Simulation summary

formula  symmetry  system  theory  result
TaS2  -  2D sheet  PBEsol  vacuum work function 5.95 eV
delafossite AlAgO2  R-3m  (11-20) surface, slab thickness = 8.7 Å  PBE  E_surf 1.11 J/m²